Simulation summary

Formula  Symmetry  Functional  Result
IrSiTe  P2_1/c  r²SCAN shifted to the HSE06 gap  refractive index at 589 nm (nearly perpendicular to the ab plane) 4.53; refractive index at 589 nm (at 10° from a) 4.93; refractive index at 589 nm (along b) 5.14
LaEuAl3O7  P2_1  r²SCAN shifted to the HSE06 gap  refractive index at 589 nm (along a) 1.82; refractive index at 589 nm (along b) 1.85; refractive index at 589 nm (along c) 1.88
Cs3NpS4  Cmmm  r²SCAN+rVV10 shifted to the HSE06 gap  refractive index at 589 nm (along a) 2.38; refractive index at 589 nm (along b) 2.65; refractive index at 589 nm (along c) 1.37
K2CeBr2Cl4  C2/m  r²SCAN+rVV10 shifted to the HSE06 gap  refractive index at 589 nm (along b) 1.84; refractive index at 589 nm (at 7° from c) 1.85; refractive index at 589 nm (nearly perpendicular to the bc plane) 1.94
CsTlBeF4  P21/m  r²SCAN shifted to the HSE06 gap  refractive index at 589 nm (nearly perpendicular to the ab plane) 1.64; refractive index at 589 nm (at 3° from a) 1.66; refractive index at 589 nm (along b) 1.68
SrBi2OsO8  Cmmm  r²SCAN shifted to the HSE06 gap  refractive index at 589 nm (along a) 0.73; refractive index at 589 nm (along b) 2.28; refractive index at 589 nm (along c) 2.74
IrBrCl2  C2/m  r²SCAN+rVV10 shifted to the HSE06 gap  refractive index at 589 nm (at 3° from c) 2.21; refractive index at 589 nm (nearly perpendicular to the bc plane) 2.41; refractive index at 589 nm (along b) 2.48
LiBa2GeH  P21/m  r²SCAN+rVV10 shifted to the HSE06 gap  refractive index at 589 nm (along b) 3.29; refractive index at 589 nm (at 22° from c) 3.38; refractive index at 589 nm (at 43° from a) 3.93
C6H16Cl4CoN2  C2/c  r²SCAN+rVV10 shifted to the HSE06 gap  refractive index at 589 nm (along b) 1.60; refractive index at 589 nm (at 8° from c) 1.60; refractive index at 589 nm (nearly perpendicular to the bc plane) 1.62
LiCdPdF6  P4_2nm  r²SCAN shifted to the HSE06 gap  refractive index at 589 nm (across c) 1.70; refractive index at 589 nm (along c) 1.72
Ca2AsCl  C2/c  r²SCAN+rVV10 shifted to the HSE06 gap  refractive index at 589 nm (at 15° from a) 2.57; refractive index at 589 nm (along b) 2.64; refractive index at 589 nm (at 20° from c) 2.78
MoO2IBr  Cc  r²SCAN+rVV10 shifted to the HSE06 gap  refractive index at 589 nm (along c) 2.85; refractive index at 589 nm (perpendicular to the bc plane) 2.83; refractive index at 589 nm (along b) 2.85